Simulation summary

With r2SCAN+U, we obtain for the (11-20) surface of Ga2CrVO6 (R3) (ending in O over 2 O) a mean specific surface energy of 1.75 J m-2, an energy of filled surface states above the top of the valence band of 0.65 eV and a directionally averaged mean tensile surface stress f of 1.3 N/m.